Calculated properties

the reaction HCOOH* → COOH* + H* on Mo(110) precovered with 10.7 F per nm², 1.12 nm² cell by optB88-vdW//rev-vdW-DF2 (remark: the same calculation in rev-vdW-DF2 missed its lab check on clean surfaces' barriers; the layer has a lower arrangement that the search missed; the barrier may be too high, as the path starts above the reactants' lowest state; the layer rearranges into a higher form than its reference, and a lower one may exist; any barrier to entering the layer is left out) -> saddle-point energy with respect to the gaseous reactant -0.89 eV
reaction Ru(PhEt)(chd)* → Ru(cyclo[CH2CHCHCHCHCH])(PhEt)* + H* on Ru(0001) precovered with 5.0 H per nm², 1.59 nm² cell, PhEt: ethylbenzene, chd: 1,3-cyclohexadiene by optB88-vdW//rev-vdW-DF2 (remark: the same calculation in rev-vdW-DF2 missed its lab check on clean surfaces' barriers; the search may have missed a lower arrangement of the layer; any barrier to entering the layer is left out) -> saddle-point energy with respect to the gaseous reactant -0.71 eV